{"formula": "monoclinic HfO2", "sg": "P21/c", "case": "vacancy of Hf, charge +1, spin 1/2, about C1 symmetry, nucleus: O with 3 Hf at 2.04 to 2.10 Å, 2.82 Å from the atom with the most spin", "xc": "DD-PBE0 on HSE06 geometries", "remark": "a lower, rearranged state exists; the state is in doubt; the sign means little, as η is near 1", "C_Q(¹⁷O) [MHz]": 0.94}
{"formula": "α-quartz SiO2", "sg": "P3221", "case": "B on Si's site next to interstitial Cu, charge +1, spin 1/2, about C1 symmetry, nucleus: O with 2 Si at 1.68 to 1.69 Å and 1 Cu at 1.93 Å, 1.93 Å from the atom with the most spin", "xc": "r2SCAN on HSE06 geometries", "C_Q(¹⁷O) [MHz]": 4.97, "Voronoi atomic spin population ρ [electrons]": 0.038}
{"formula": "monoclinic O2Zr", "sg": "P2_1/c", "case": "Cu at the Zr position, charge +2, spin 3/2, about C1 symmetry, nucleus: O with 3 Zr at 2.08 to 2.18 Å and 1 O at 2.28 Å, 4.97 Å from the atom with the most spin", "xc": "r2SCAN on HSE06 geometries", "remark": "a lower, rearranged state exists; the ground state is unsure", "C_Q(¹⁷O) [MHz]": -3.83, "Voronoi atomic spin population ρ [electrons]": 0.266}
{"formula": "InGaZnO4", "sg": "P2/m", "case": "P on O's site, Ga and Zn ordered in rows, charge 0, spin 1/2, on the O site with 2 Ga and 2 Zn at a mean 2.03 Å, about Cs symmetry, nucleus: O with 1 Ga at 1.90 Å and 3 In at 2.18 to 2.24 Å, 3.09 Å from the atom with the most spin, mean of 2 alike", "xc": "r2SCAN on HSE06 geometries", "remark": "this charge is never the stable one", "C_Q(¹⁷O) [MHz]": -1.61, "Voronoi atomic spin population ρ [electrons]": 0.024}
{"formula": "sapphire (Al2O3)", "case": "pair made of C at the Al position and an Al vacancy, charge -1, spin 1/2, about C1 symmetry, nucleus: O with 3 Al at 1.77 to 1.86 Å, 3.14 Å from the atom with the most spin", "xc": "r2SCAN on HSE06 geometries", "C_Q(¹⁷O) [MHz]": 1.87, "Voronoi atomic spin population ρ [electrons]": 0.049}
{"formula": "hafnon (HfO4Si)", "case": "Si vacancy, charge +1, spin 3/2, about Cs symmetry, nucleus: O with 1 Si at 1.63 Å and 2 Hf at 2.15 to 2.31 Å, 2.19 Å from the atom with the most spin", "xc": "r2SCAN on HSE06 geometries", "remark": "this charge is never the stable one; a lower, rearranged state exists; the state is in doubt; the ground state is unsure; the sign means little, as η is near 1", "C_Q(¹⁷O) [MHz]": -3.85}
{"formula": "anatase (O2Ti)", "case": "Y at the Ti position, charge +1, spin 1, about D2d symmetry, nucleus: O with 3 Ti at 1.92 to 1.99 Å, 2.68 Å from the atom with the most spin, mean of 8 alike", "xc": "r2SCAN on HSE06 geometries", "remark": "a lower, rearranged state exists; the sign means little, as η is near 1", "C_Q(¹⁷O) [MHz]": 1.05}
{"formula": "wurtzite ZnO", "sg": "P63mc", "case": "interstitial N, charge +1, spin 1, about Cs symmetry, nucleus: O with 4 Zn at 1.93 to 1.98 Å, 2.95 Å from the atom with the most spin, mean of 2 alike", "xc": "r2SCAN on HSE06 geometries", "C_Q(¹⁷O) [MHz]": -0.81, "Voronoi atomic spin population ρ [electrons]": 0.029}
{"formula": "rutile O2Sn", "case": "pair made of a Sn vacancy and an interstitial H atom, charge -2, spin 1/2, about C1 symmetry, nucleus: O with 2 Sn at 2.07 to 2.10 Å, with the most spin", "xc": "r2SCAN on HSE06 geometries", "C_Q(¹⁷O) [MHz]": -12.9, "Voronoi atomic spin population ρ [electrons]": 0.845}